First-principles data

- tetragonal barium metatitanate, substitutional erbium on the barium site (Er_Ba), with chemical potentials relative to the elements of 0 eV for Er and 0 eV for Ba: r2SCAN with HSE06 band edges + a hydrogenic model with r2SCAN's band mass (remark: the perfect host is probably unstable at 0 K; the guest's 4f shell is frozen; not checked against measurements) formation energy at the VBM for charge state 0 -0.13 eV
- interstitial hydrogen near the interface between amorphous HfO2 and monolayer WS2, 6.0 Å into the amorphous HfO2 from interface 1, bonded to 1 O at charge +1, bonded to 2 Hf at charge -1: HSE06+D3(BJ) (remark: one site in one model; this method missed its lab check) a_iso (1H, atom with the most spin, q = 0) 984.8 MHz
- bixbyite diindium trioxide in Ia-3, #206, nitrogen–gallium complex (N_O–Ga_In), charge +2, spin 1/2, on the In site with 6 O at a mean 2.19 Å, about C1 symmetry: DD-PBE0 on HSE06 geometries total net spin on gallium atoms 0.00 electrons, total net spin on indium atoms 0.02 electrons, total net spin on nitrogen atoms 0.71 electrons, total net spin on oxygen atoms 0.27 electrons
- zinc-blende GaAs in F-43m, Ga on As's site next to Ga on As's site, charge -1, spin 1/2, about C1 symmetry, nucleus: As with 4 Ga at 2.44 to 2.47 Å, 3.93 Å from the atom with the most spin: r2SCAN on HSE06 geometries (remark: sensitive to the k-mesh; the isotropic part lacks core polarization; in a test radical the isotropic part was over 25% off the all-electron value) Fermi contact hyperfine constant of ⁷⁵As 67.4 MHz, ⁷⁵As dipolar hyperfine coupling A_dip (A∥ = A_iso + 2A_dip) 26.8 MHz
- an O vacancy with added NH near the interface of amorphous HfO2 on amorphous In2O3, 5.4 Å into the amorphous HfO2 from interface 1: HISS (remark: one site in one model; the passivant doesn't stay bonded at the defect; includes a wider rearrangement of the stack; an unsure charge correction; its depth differs with its charge; the same calculation in HSE06 missed its lab check) +6/+4 CTL referenced to the VBM of amorphous In2O3 2.09 eV, +6/0 CTL referenced to the VBM of amorphous In2O3 1.99 eV, +4/0 CTL referenced to the VBM of amorphous In2O3 1.94 eV
- 2H-WSe2 in P63/mmc, O on Se's site next to Ta on W's site, 2H polytype, at the measured lattice, charge -1, Cs symmetry, local vibrational mode: the highest of 4: hybrid DFT (HSE06) harmonic vibrational wavenumber 531 cm-1
- rutile GeO2 in P42/mnm, Ru on Ge's site, charge 0, spin 1, about D2h symmetry, nucleus: O with 2 Ge at 1.88 Å and 1 Ru at 1.95 Å, 1.95 Å from the atom with the most spin, mean of 2 alike: r2SCAN on HSE06 geometries ¹⁷O quadrupolar coupling constant C_Q 7.02 MHz, ∫(ρ↑ − ρ↓) dV over the atom's Voronoi cell 0.089 electrons
- O interstitial in amorphous In-Zn-O (In:Zn = 5:1), at a site where it rests at charge 0 as a peroxide ion, with O bonded to In at 2.19 Å, In at 2.20 Å, In at 2.64 Å, and O bonded to In at 2.13 Å, In at 2.29 Å, Fermi level at the conduction band minimum, against ½O2: HSE06 (relaxed in HSE06) (remark: a learned potential made the glass; not checked against measurements, and a related check on crystals missed; one site in one model) E^f (q = -2) -0.43 eV
- P-doped CdTe (F-43m, 9.0×10²⁰ cm⁻³, 6.25% of Te sites substituted), periodic array of neutral dopants, at the undoped r2SCAN+rVV10 lattice, no spin-orbit coupling: LAK on r2SCAN geometries (remark: the same calculation in HSE06 missed its lab check) calculated ΔE_g on doping (host-like band edges) -0.048 eV
- Zn2SnO4 (P4122) doped with W on 3.12% of the Zn sites (7.7×10²⁰ cm⁻³), periodic array of neutral dopants, site beside 6 O, at the undoped r2SCAN lattice, site symmetry 2, no spin-orbit coupling: TASK on r2SCAN geometries (remark: not checked against measurements) zone-folding-corrected Fermi velocity ratio v_F(doped)/v_F(undoped band) 0.99, unfolded spectral weight at the Fermi level 99 %, projection of the band onto W atoms at the Fermi surface 1.0 %, site-projected band weight at the Fermi surface (replaced atom, before doping) 0.5 %
- reaction HCOOH* → CHOH* + O* on Ru(0001) precovered with 1.3 DMPD per nm², 1.59 nm² cell, dmpd: 2,4-dimethylpentadienyl: rev-vdW-DF2 (remark: this method missed its lab check on clean surfaces' barriers; any barrier to entering the layer is left out) E_a,app (from the gas-phase reactant) -0.16 eV
- reaction GeH2(GeH3)-GeH3 + H2O (Ge-Ge cleavage, aqueous, Ge cluster model), no further explicit waters, etchant at 1 mol/L, direct path with no adduct: ωB97M-V/SMD//B3LYP-D4 (remark: this method missed its lab check) free energy of the pre-reaction complex with respect to the isolated reactants at 25 °C 11.3 kJ/mol, Gibbs free energy of the TS relative to separated reactants, Ge-O formation with Ge-Ge cleavage and H transfer, at 25 °C 197.8 kJ/mol, Gibbs free energy of the product complex relative to the separated reactants at 25 °C 31.2 kJ/mol
- an O vacancy with 2 N in place of 2 O beside it near the interface of amorphous Al2O3 on amorphous SiO2, 1.2 Å into the amorphous Al2O3 from interface 1: hybrid DFT (HSE06) (remark: one site in one model) net spin moment, q = 0 0.00 Bohr magnetons
- amorphous Ga-Zn-O with Ga:Zn = 2:1, O atom (bonded to 2 Ga and 1 Zn; 2.99 Å from the defect) at an O vacancy holding one H (charge -1; as H on metal; the missing O was bonded to 3 Ga; nearest metals Ga at 1.6 Å, Ga at 1.7 Å, Ga at 2.2 Å, Zn at 3.3 Å and Ga at 3.5 Å): DFT (r2SCAN) (remark: not checked against measurements; a learned potential made the glass; metals trap two of the electrons; without the cell's charged background, about 0.2 eV higher per unit of positive charge; with the core hole its sign may differ) O 1s XPS binding energy shift (initial-state approximation) referenced to the mean of all O sites in the defect-free film -0.18 eV, O 1s BE shift (initial state only, same atom, defective minus pristine) -0.28 eV
- the gas-phase silylation Ti(N(CH3)2)2Cl2 + Si2H6 → Ti(N(CH3)2)2(SiH3)Cl + SiH3Cl: ωB97M-V//ωB97X-D3(BJ) (remark: not checked against measurements) enthalpy of reaction at 298 K 82.6 kJ/mol, ΔG of reaction at 100 °C and 1 bar 81.2 kJ/mol, ΔG of reaction at 200 °C and 1 bar 81.3 kJ/mol, ΔG of reaction at 300 °C and 1 bar 81.5 kJ/mol, ΔG of reaction at 400 °C and 1 bar 81.8 kJ/mol
- hydroxylated monoclinic-phase ZrO2(-111) at 2.3 terminal OH, 2.3 bridging OH and 2.3 H2O per nm², reaction O-H* + TiCl4 → O-TiCl3* + HCl (first ligand exchange), 1.33 nm² cell: rev-vdW-DF2//r2SCAN+rVV10 (remark: not checked against measurements; other bonds change too) E(separated products) − E(separated reactants) -1.05 eV, pre-desorption reaction energy E_rxn (vs. separated reactants) -1.49 eV, energy of desorption of the volatile reaction product 0.45 eV
- dissociation of adsorbed BF into adsorbed B and F on Pt(111): r2SCAN+rVV10//rev-vdW-DF2 (remark: the same calculation in rev-vdW-DF2 missed its lab check) activation energy (E_a) relative to the adsorbed reactant state 2.99 eV
- RhSi (rhodium monosilicide) in Pnma, #62, carbon trapped by the silicon vacancy, C next to 5 Rh: DFT (r2SCAN) C vibrational energy ħω (lowest of three modes, frozen host lattice) 36 meV, intermediate ħω of the three localized C modes in a rigid host lattice 40 meV, highest vibrational mode energy ħω of C (host atoms fixed) 51 meV
- splitting of chemisorbed MoOI4 into adsorbed MoI4 and an oxygen adatom on Si-terminated Mo5Si3(110): RPBE//rev-vdW-DF2 (remark: the barrier may be far too high, as the path may not begin at the reactant's lowest pose) activation energy (E_a) relative to the adsorbed reactant state 0.84 eV, E_a,app (from the gas-phase reactant) -1.52 eV
- 2×1-reconstructed Si0.5Ge0.5(100) surface, one Cl per dimer atom, etch step H(g) → H (on its neighbour Si), with the surface's Si-Si parted (the first reaction of H• near the Si-Si back bond of (*Ge)(*GeCl)(*Si)SiCl), 1.22 nm² cell: r2SCAN+rVV10 (remark: not checked against measurements; one random arrangement of the alloy) adsorption energy of the reactant in the initial state, negative when bound -0.07 eV, ΔE_rxn (separated reactants → product) -1.02 eV
- monolayer H-terminated Ge(110) (one H per top Ge atom) after adsorbing 1.5 HCl molecules per nm², 1.36 nm² cell: HSE06//r2SCAN+rVV10 (remark: a rebuilt layer, which a real surface needn't reach; r2SCAN+rVV10 missed its lab check on level shifts) valence band maximum of the slab's upper half relative to vacuum -5.07 eV, lowest unoccupied state in the upper half of the slab, referenced to the vacuum level -3.57 eV
- bond-breaking step CH3CH2OH* → CH3CH2O* + H* on chlorine-precovered iridium (111), 7.8 Cl nm⁻², 1.03 nm² cell: optB88-vdW//rev-vdW-DF2 (remark: not checked against measurements; the layer rearranges into a higher form than its reference, and a lower one may exist; the search may have missed a lower arrangement of the layer) energy change of the surface reaction, each species adsorbed on its own 0.94 eV
- Ta2C (ditantalum carbide) in P-3m1, #164, vacancy-assisted niobium migration, on Ta's site, paired with a vacancy of Ta: PBEsol on r2SCAN geometries (remark: not checked against measurements; activation energies built on it missed their lab check) in-plane migration barrier, (001) plane 3.18 eV, upper limit on the migration energy for diffusion in all three dimensions 5.81 eV, peak energy of the highest impurity–vacancy exchange step, measured from the most strongly bound impurity–vacancy pair 2.73 eV
- bare wurtzite ZnO(10-10), ordered monolayer of the phosphonic acid C11H25O4P (R-PO(OH)2 → RPO3H* + H*, R = 11-hydroxyundecyl, H* on a surface anion), 2.98 molecules per nm², 1 per cell: BEEF-vdW on rev-vdW-DF2 geometries (remark: not checked against measurements) average reaction energy per adsorbate (uncoated surface and gas as reference, negative = favourable) -3.64 eV